Computed values

Formula; Space group; Functional; Formation energy from the elements [eV atom⁻¹]
rhombohedral Mn₂SbBi; R3̄m; SOGGA; 0.31
tetragonal Fe₄IrMnSi₂; P4̄m2; PET-OMat-S (machine-learned potential); -0.30